{"formula": "Ge2COS", "sg": "Cc", "xc": "PBE", "formation energy per atom [eV/atom]": -0.17}